Calculated properties

Task: estimate the a mean-field microkinetic model on RPBE//rev-vdW-DF2 (worse than guessing on published processes) result for thermal ALD of RuSi on Ru/Si-terminated CsCl-type RuSi(110) from Ru(chd)(CO)3, then SiH2Cl2 (doses: 10 Pa for 2 s then 100 Pa for 10 s, with 5 s purges, chd: 1,3-cyclohexadiene) (remark: this model missed its lab check; growth from the precursor alone may be false; the model has no sink for the precursor's carbon, so any that stays limits growth; some by-products' volatility is assumed; no growth of RuSi; that may be false, as this functional puts deposition too far uphill).
Answer: net Ru growth per cycle at 100 °C 0.00 atoms/nm², net Si growth per cycle at 100 °C 0.00 atoms/nm², net Ru growth per cycle at 200 °C 0.00 atoms/nm², net Si growth per cycle at 200 °C 0.00 atoms/nm², net Ru growth per cycle at 300 °C 0.00 atoms/nm² and net Si growth per cycle at 300 °C 0.00 atoms/nm²